Within DFT (r2SCAN), Mg4Pd3Pt (R-3m) is found to have a states at Fermi level with spin-orbit coupling of 0.36 per eV per atom.